Calculated properties

BiSbIn₂S₆ in Pm, No. 6 was studied in optB88-vdW (remark: doubtful: it includes the strain energy of another functional's geometry), where its energy of mixing from BiInS3 and SbInS3 in the P21/m structure equals 0.707 meV/atom.